Calculations on Li2LaBiS4 in P2/m with DFT (PBEsol) yield a static k value of 63.8.

With HSE06 hybrid DFT, we obtain for VTiCN in R3m (at 7.5 GPa) a N(E) within ~0.2 eV of E_F of 0.289 states/eV per atom and a mean Fermi velocity ⟨v_F⟩ of 5.862 10⁵ m/s.

Calculations on Zr3Ag2PdAl3 in P-62m (on the lattice of Zr3Rh2PdAl3) with HSE06 hybrid DFT yield a N(E) within ~0.2 eV of E_F of 0.344 states/eV per atom.

With SevenNet-0 (machine-learned potential), we obtain for LaCuP in P63/mmc a minimum optical phonon frequency ω_min at the Γ point (imaginary modes negative) of 51.16 cm⁻¹.